Simulation summary

With r2SCAN, we obtain for Sc₃GaN₄ (space group C2/m) a largest normal-mode wavenumber at the simulation cell's Brillouin-zone center of 658.7 cm-1.
With PET-OMat-S (machine-learned potential), we obtain for In2PAs (space group R3m) (+2% biaxial strain in the (0001) plane) a lowest zone-center optical phonon frequency (negative if imaginary) of 37.87 cm-1.
Calculations on AlZn₄Ag₂Si (space group P6̄m2) with LDA yield a density of states within about 0.2 eV of the Fermi energy of 0.293 states/eV per atom.
With PBEsol, we obtain for NaTlAg2Te2 (space group P-3m1) a heat of formation of -0.32 eV per atom.
Calculations on Zr₂CAs (space group R3m) (at the lattice parameters of Ti₂CAs) with r2SCAN yield a basal-plane ρλ of 11.10 10⁻¹⁶ Ω m² and a bulk resistivity × MFP, c direction of 7.907 10⁻¹⁶ Ω m².
Calculations on K₃ClBr₂ (space group P3̄m1) (P = 0.5 GPa) with HSE06 yield a computed direct gap E_g,dir of 5.801 eV.
With r2SCAN, we obtain for Al₂CuLiSeTe₃ (space group P1) an orientationally averaged effective hole mass (harmonic average) of 0.484 m0, a largest normal-mode wavenumber at the simulation cell's Brillouin-zone center of 363.8 cm-1 and an alloy formation enthalpy from the C2 parent compounds Cu₂Al₂SeTe₃ and Li₂Al₂SeTe₃ of 8.366 meV/atom.
Calculations on TcLiCl₆ (space group C2/m) with LDA yield a density of states within about 0.2 eV of the Fermi energy of 1.191 states/eV per atom.